Simulation summary

formula; system; functional; remark; result
gas-phase reaction ZnH(OMe) → ZnH2 + HCHO; -; r²SCAN-D4//PBE0-D3(BJ); not checked against measurements; ΔH‡ (298 K), one step 139.8 kJ/mol
the gas-phase reaction HfCpCl3 + cyclo[CH2SiH2CH2SiH2] → Hf(CH2SiH2CH2SiH2(cyclo[CHCHCHCHCH]))Cl3; "second reactant: a molecular model of a carbosilane ring of two Si; surface modeled: a low-k organosilicate"; ωB97M-V//ωB97X-D3(BJ); "not checked against measurements; another of the model's groups binds in the highest saddle, which may lie too low"; enthalpy of activation at 298 K (singlet pathway, from separated reactants) 211.6 kJ/mol
gas-phase reaction Al(CH3CH(CH3)O)(CH3)2 + SiH(OSiH3)3 → Al(Si(OSiH3)3)(CH3CH(CH3)O)(CH3) + CH4; "second reactant: a molecular model of a hydride; surface modeled: silica"; PW6B95-D3(BJ)//ωB97X-D3(BJ); "not checked against measurements; another of the model's groups binds in the highest saddle, which may lie too low"; enthalpy of activation at 298 K (singlet pathway, from separated reactants) 123.6 kJ/mol
protonolysis reaction SiBr4(g) + N2H4(g) → SiBr3NHNH2(g) + HBr(g); -; ωB97M-V//ωB97X-D3(BJ); this method missed its lab check on activation energies; enthalpy of activation at 298 K (singlet pathway, from separated reactants) 33.1 kJ/mol
gas-phase ligand exchange between BBr3 and Si2H6 to form BHBr2 and SiH3SiH2Br; -; PW6B95-D3(BJ)//ωB97X-D3(BJ); not checked against measurements; enthalpy of activation at 298 K (singlet pathway, from separated reactants) 66.5 kJ/mol
gas-phase reaction WCl5 + Si(OH)2(OSiH3)2 → W(OSi(OH)(OSiH3)2)Cl4 + HCl; "second reactant: a molecular model of a geminal silanol; surface modeled: silica"; r²SCAN-D4//ωB97X-D3(BJ); "not checked against measurements; strong spin-orbit coupling is left out"; activation enthalpy at 298 K relative to the separated reactants on the doublet surface -24.8 kJ/mol
the gas-phase reaction Al(CH3)F2 → AlF + CH3F; -; ωB97M(2)//PBE0-D3(BJ); "the same calculation in ωB97M-V missed its lab check on main-group barriers; the program warned about an electronic state"; enthalpy of activation at 298 K for a single step 435.3 kJ/mol
gas-phase reaction InCl2(NMe2) → InHCl2 + MeN=CH2; -; CCSD(T)//PBE0-D3(BJ); not checked against measurements; ΔH‡ (298 K), one step 163.9 kJ/mol